Simulation summary

When the (010) facet of CdZnO₂ (space group #31) (12.2 Å film) is calculated with r²SCAN, the surface energy is 2.33 J/m2.
We ran GGA-PBEsol on a neutral zinc-site vacancy (V_Zn) (next to 3 S and 1 Se) in MgZn₃S₃Se (space group #160) (32-atom cell) (remark: doubtful) and found that its net spin moment of the cell is 0.143 μB and its largest spin moment on one atom is 0.033 μB.
When ZnFe₁₅ (space group #221) is calculated with GGA-PBEsol, the density of states within about 0.4 eV of the Fermi level is 0.974 states/eV per atom, the spin polarisation near the Fermi level is 19.41 % and the largest spin moment on one atom is 2.185 μB.
We ran LDA on gallium replacing aluminum (Ga_Al) (site 2 of 2) in In₄Al₂N₅P (space group #8) (1 in 4) (remark: doubtful: it includes the strain energy of another functional's geometry) and found that its substitution energy is 1.49 eV.
When a two-dimensional (2D) nanosheet of InGa₃Se₄ (space group #8) (2 layers) is calculated with r²SCAN+D3(BJ), the mean distance to the nearest neighbour is 2.474 Å, the height between the outermost atoms is 13.22 Å and the mean spacing of the layers is 8.182 Å.
We ran WC on the (112̄0) facet of AgCu (space group #166) (9.6 Å film) and found that its density of states within about 0.2 eV of the Fermi level is 0.285 states/eV per atom.
We ran r²SCAN on the (110) surface of Au (space group Im-3m) (11.5 Å film) (remark: doubtful: it includes the strain energy of another functional's geometry) and found that its surface energy is 0.87 J/m2. Measurements on Au (Fm-3m) find a mean surface energy of 1.41 J/m² (near melting point).
We ran GGA-PBEsol on neutral scandium on the thorium site (Sc_Th) in ThSc₃As₄ (space group #221) (32-atom cell) and found that its density of states within about 0.4 eV of the Fermi level is 0.262 states/eV per atom.
We ran GGA-PBE on the (11-20) surface of TiTaCN (space group R3m) (6.1 Å film) and found that its density of states within about 0.2 eV of the Fermi level is 0.413 states/eV per atom.
We ran r²SCAN+D4 on a neutral arsenic-site vacancy (V_As) (site 5 of 6) in Ga₇AlAs₈ (space group #6) (32-atom cell) (remark: doubtful: the moment doesn't fit the electron count, so bands are partly filled on this k-mesh) and found that its net spin moment of the cell is 0.630 μB and its largest spin moment on one atom is 0.064 μB.
We ran r²SCAN+D3(BJ)-ATM on silver replacing zinc (Ag_Zn) (site 1 of 2) in MgZnTe₂ (space group #160) (1 in 8) (remark: doubtful: it includes the strain energy of another functional's geometry) and found that its substitution energy is 1.57 eV.
We ran GGA-PBEsol on a (110)-oriented film of YScN₂ (about 10 Å thick ({100} on the underlying cubic axes)) (remark: doubtful: the gap is so narrow that the bands may be crossed or inverted) and found that its theoretical band gap is 0.07 eV.
When Ag₄SeTe (space group #7) is calculated with PET-MAD-S 1.6 (machine-learned potential) (remark: doubtful; without LO-TO splitting), the highest zone-center phonon is 152 cm-1.
When a neutral Si vacancy (site 6 of 6) in GeC3Si6 (space group Cm) (30-atom cell) is calculated with GGA-PBEsol, the density of states within about 0.4 eV of the Fermi level is 0.179 states/eV per atom.
We ran GGA-PBEsol on the (112̄0) facet of wurtzite silver bromide (space group #186) (4.4 Å film) and found that its mean distance to the nearest neighbour is 2.571 Å, its distance between the film's outermost nuclei is 2.542 Å and its shortest distance between two atoms is 2.571 Å.
We ran GGA-PBEsol on the (100) facet of ScTaAl₂ (space group #31) (5.7 Å film) and found that its theoretical band gap is 0.00 eV.